formula  symmetry  method  result
TiTeO3F2  No. 11  r2SCAN+rVV10  electron effective mass along b 1.6 m0
C12H24Br2CaN6O7  No. 5  r2SCAN+rVV10  electron effective mass along b 1.1 m0; me* at 6° from a 2.3 m0; me* (6° from c*) 8.9 m0
NaNpTiO5  No. 15  r²SCAN  electron effective mass me* at 3° from c 1.6 m0; me* (3° from a*) 15 m0; electron effective mass along b 23 m0
TlAgSrF6  No. 102  r²SCAN  electron eff. mass (ab plane) 0.66 m0; conduction-band effective mass along c 0.63 m0
Sr3Ce2ThN6  No. 12  r²SCAN  me* (6° from c*) 5.8 m0; me* at 6° from a 14 m0; electron effective mass along b 25 m0
Zn2MnN3  No. 36  r²SCAN  conduction-band effective mass along c 1.1 m0; electron effective mass along the a axis 3.0 m0; electron effective mass along b 8.9 m0
Rb2MgBe2Se4  No. 12  r²SCAN  electron effective mass along b 0.34 m0; me* at 2° from a 0.43 m0; me* (2° from c*) 0.85 m0
CdAu2Br4  I-42m  r2SCAN+rVV10  electron eff. mass (ab plane) 0.20 m0; conduction-band effective mass along c 0.25 m0